Calculated properties

ordered NbSe₀.₅S₁.₅ (P3̄m1, No. 164)
functional: r2SCAN
total solar absorptance of a smooth, flat surface: 57 %
visible light transmittance of a film 200 nm thick: 0.0 %

In₂Sn₂Te₅ (P3̄m1, No. 164)
functional: r2SCAN
total solar absorptance of a smooth, flat surface: 48 %
plasmonic FOM (−Re ε/Im ε) at 800 nm: 0.00
spectral reflectance at 800 nm: 47 %
visible light transmittance of a film 10 nm thick: 21 %

perovskite AlCTi₃
functional: r2SCAN
total solar absorptance of a smooth, flat surface: 50 %
plasmonic FOM (−Re ε/Im ε) at 633 nm: 0.00
spectral reflectance at 633 nm: 49 %
difference in %R between polarizations (λ = 633 nm): 0 points
principal plasma energy ratio ħω_p,mid/ħω_p,max: 1

RbRh2Bi2 (I4/mmm)
functional: r²SCAN+rVV10
total solar absorptance of a smooth, flat surface: 57 %
plasmonic FOM (−Re ε/Im ε) at 1550 nm: 0.20
spectral reflectance at 1550 nm: 42 %
difference in %R between polarizations (λ = 1550 nm): 39 points

pyrite-type nickel diarsenide (Pa3̄, No. 205)
functional: r2SCAN
total solar absorptance of a smooth, flat surface: 41 %
plasmonic FOM (−Re ε/Im ε) at 633 nm: 0.00
spectral reflectance at 633 nm: 60 %
visible light transmittance of a film 10 nm thick: 11 %
difference in %R between polarizations (λ = 633 nm): 0 points
average interband ε2 from 800 to 2500 nm: 27.7

GeLiTl (F4̄3m, No. 216)
functional: r2SCAN
total solar absorptance of a smooth, flat surface: 51 %
plasmonic FOM (−Re ε/Im ε) at 250 nm: 1.22
spectral reflectance at 250 nm: 66 %
visible light transmittance of a film 10 nm thick: 26 %
difference in %R between polarizations (λ = 250 nm): 0 points
principal plasma energy ratio ħω_p,mid/ħω_p,max: 1

Sc2Al (P63/mmc)
functional: r2SCAN
total solar absorptance of a smooth, flat surface: 47 %
plasmonic FOM (−Re ε/Im ε) at 633 nm: 0.14
spectral reflectance at 633 nm: 50 %
daylight transmission through a film of thickness 10 nm: 34 %

HIn₂Na₄ (Cmmm, No. 65)
functional: r²SCAN+rVV10
total solar absorptance of a smooth, flat surface: 52 %
plasmonic FOM (−Re ε/Im ε) at 633 nm: 0.00
spectral reflectance at 633 nm: 35 %
visible light transmittance of a film 10 nm thick: 40 %
difference in %R between polarizations (λ = 633 nm): 40 points
principal plasma energy ratio ħω_p,mid/ħω_p,max: 0.96

Pd5CdAs (P4/mmm)
functional: r²SCAN+rVV10
total solar absorptance of a smooth, flat surface: 38 %
plasmonic FOM (−Re ε/Im ε) at 633 nm: 0.23
spectral reflectance at 633 nm: 60 %
visible light transmittance of a film 10 nm thick: 22 %
difference in %R between polarizations (λ = 633 nm): 2 points
average interband ε2 from 800 to 2500 nm: 33.5

ReZr (Pm3̄m, No. 221)
functional: r²SCAN+rVV10
total solar absorptance of a smooth, flat surface: 35 %
plasmonic FOM (−Re ε/Im ε) at 633 nm: 0.00
spectral reflectance at 633 nm: 36 %
visible light transmittance of a film 10 nm thick: 34 %
difference in %R between polarizations (λ = 633 nm): 0 points
average interband ε2 from 800 to 2500 nm: 23.5

Au₅Cd₂K₃ (Cmmm, No. 65)
functional: r2SCAN
total solar absorptance of a smooth, flat surface: 45 %
plasmonic FOM (−Re ε/Im ε) at 555 nm: 0.04
spectral reflectance at 555 nm: 41 %
visible light transmittance of a film 10 nm thick: 36 %
difference in %R between polarizations (λ = 555 nm): 19 points

Mg3Ga (I4/mmm)
functional: r2SCAN
total solar absorptance of a smooth, flat surface: 17 %
plasmonic FOM (−Re ε/Im ε) at 250 nm: 4.56
spectral reflectance at 250 nm: 86 %
visible light transmittance of a film 10 nm thick: 16 %
difference in %R between polarizations (λ = 250 nm): 1 points

NaSb₇Te₂ (R3̄m, No. 166)
functional: r²SCAN+rVV10
total solar absorptance of a smooth, flat surface: 17 %
plasmonic FOM (−Re ε/Im ε) at 633 nm: 1.26
spectral reflectance at 633 nm: 84 %
visible light transmittance of a film 10 nm thick: 13 %
difference in %R between polarizations (λ = 633 nm): 5 points
average interband ε2 from 800 to 2500 nm: 121.4

GaPt₃ (I4/mcm, No. 140)
functional: r2SCAN
total solar absorptance of a smooth, flat surface: 40 %
plasmonic FOM (−Re ε/Im ε) at 633 nm: 0.00
spectral reflectance at 633 nm: 59 %
visible light transmittance of a film 10 nm thick: 12 %

NiSi₂Y (Cmcm, No. 63)
functional: r2SCAN
total solar absorptance of a smooth, flat surface: 46 %
plasmonic FOM (−Re ε/Im ε) at 633 nm: 0.00
spectral reflectance at 633 nm: 48 %

BaSn₄Tl (P6/mmm, No. 191)
functional: r²SCAN+rVV10
total solar absorptance of a smooth, flat surface: 30 %
plasmonic FOM (−Re ε/Im ε) at 633 nm: 0.39
spectral reflectance at 633 nm: 66 %
visible light transmittance of a film 10 nm thick: 19 %
difference in %R between polarizations (λ = 633 nm): 23 points
principal plasma energy ratio ħω_p,mid/ħω_p,max: 1

SbTeTh (P4/nmm, No. 129)
functional: r²SCAN+rVV10
total solar absorptance of a smooth, flat surface: 55 %
plasmonic FOM (−Re ε/Im ε) at 633 nm: 0.00
spectral reflectance at 633 nm: 30 %

Sc₂Te₃Y (P6₃/mmc, No. 194)
functional: r2SCAN
total solar absorptance of a smooth, flat surface: 48 %
plasmonic FOM (−Re ε/Im ε) at 633 nm: 0.60
spectral reflectance at 633 nm: 42 %
daylight transmission through a film of thickness 10 nm: 77 %

Li₅Pt₃Sb₃ (P6₃/mmc, No. 194)
functional: r2SCAN
total solar absorptance of a smooth, flat surface: 46 %
plasmonic FOM (−Re ε/Im ε) at 633 nm: 0.38
spectral reflectance at 633 nm: 52 %
visible light transmittance of a film 10 nm thick: 47 %
difference in %R between polarizations (λ = 633 nm): 32 points
principal plasma energy ratio ħω_p,mid/ħω_p,max: 1

CaPdSn (F-43m)
functional: r2SCAN
total solar absorptance of a smooth, flat surface: 37 %
plasmonic FOM (−Re ε/Im ε) at 633 nm: 0.71
spectral reflectance at 633 nm: 46 %
visible light transmittance of a film 10 nm thick: 57 %

NaS₂Se₄Th₂ (Immm, No. 71)
functional: r²SCAN+rVV10
total solar absorptance of a smooth, flat surface: 62 %
plasmonic FOM (−Re ε/Im ε) at 633 nm: 0.00
spectral reflectance at 633 nm: 37 %

ZrVP (I4/mmm)
functional: r2SCAN
total solar absorptance of a smooth, flat surface: 43 %
plasmonic FOM (−Re ε/Im ε) at 633 nm: 0.00
spectral reflectance at 633 nm: 56 %
visible light transmittance of a film 10 nm thick: 17 %
difference in %R between polarizations (λ = 633 nm): 1 points
average interband ε2 from 800 to 2500 nm: 35.5

Se₃SrTe₃Y₂ (Pmmn, No. 59)
functional: r²SCAN+rVV10
total solar absorptance of a smooth, flat surface: 46 %
plasmonic FOM (−Re ε/Im ε) at 1064 nm: 4.31
spectral reflectance at 1064 nm: 71 %
visible light transmittance of a film 10 nm thick: 76 %
difference in %R between polarizations (λ = 1064 nm): 68 points
principal plasma energy ratio ħω_p,mid/ħω_p,max: 0.96

CIn₂Pb₅Zr₂ (R3̄m, No. 166)
functional: r2SCAN
total solar absorptance of a smooth, flat surface: 26 %
plasmonic FOM (−Re ε/Im ε) at 532 nm: 0.55
spectral reflectance at 532 nm: 68 %
visible light transmittance of a film 10 nm thick: 15 %

B₃TaW (Cmcm, No. 63), wavelength: 450, thickness: 10
functional: PBEsol
total solar absorptance of a smooth, flat surface: 31 %
visible light transmittance of a film 10 nm thick: 18 %
spectral bandwidth of optical hyperbolicity: 0.00 eV
difference in %R between polarizations (λ = 450 nm): 5 points

LiMgPt (F4̄3m, No. 216)
functional: r2SCAN
total solar absorptance of a smooth, flat surface: 39 %
plasmonic FOM (−Re ε/Im ε) at 800 nm: 0.24
spectral reflectance at 800 nm: 56 %
visible light transmittance of a film 10 nm thick: 26 %
difference in %R between polarizations (λ = 800 nm): 0 points
principal plasma energy ratio ħω_p,mid/ħω_p,max: 1

AuCu3-type Tl₃Y
functional: r2SCAN
total solar absorptance of a smooth, flat surface: 24 %
plasmonic FOM (−Re ε/Im ε) at 633 nm: 1.03
spectral reflectance at 633 nm: 75 %
visible light transmittance of a film 10 nm thick: 24 %

Hg₂LiSr (Fm3̄m, No. 225)
functional: r2SCAN
total solar absorptance of a smooth, flat surface: 22 %
plasmonic FOM (−Re ε/Im ε) at 800 nm: 4.13
spectral reflectance at 800 nm: 90 %
visible light transmittance of a film 10 nm thick: 66 %
difference in %R between polarizations (λ = 800 nm): 0 points
principal plasma energy ratio ħω_p,mid/ħω_p,max: 1

B₂CaNi₈Th (P6/mmm, No. 191)
functional: r2SCAN
total solar absorptance of a smooth, flat surface: 39 %
plasmonic FOM (−Re ε/Im ε) at 250 nm: 0.27
spectral reflectance at 250 nm: 47 %
visible light transmittance of a film 10 nm thick: 21 %

MgCuGa (Imma)
functional: r2SCAN
total solar absorptance of a smooth, flat surface: 26 %
plasmonic FOM (−Re ε/Im ε) at 250 nm: 1.14
spectral reflectance at 250 nm: 62 %
visible light transmittance of a film 10 nm thick: 16 %

Cu₄P₂Sr (R3̄m, No. 166)
functional: r2SCAN
total solar absorptance of a smooth, flat surface: 57 %
plasmonic FOM (−Re ε/Im ε) at 532 nm: 0.00
spectral reflectance at 532 nm: 45 %
visible light transmittance of a film 10 nm thick: 28 %
difference in %R between polarizations (λ = 532 nm): 2 points
principal plasma energy ratio ħω_p,mid/ħω_p,max: 1

1T'-tantalum ditelluride
functional: r²SCAN+rVV10
total solar absorptance of a smooth, flat surface: 56 %
plasmonic FOM (−Re ε/Im ε) at 633 nm: 0.00
spectral reflectance at 633 nm: 42 %
visible light transmittance of a film 10 nm thick: 38 %
difference in %R between polarizations (λ = 633 nm): 18 points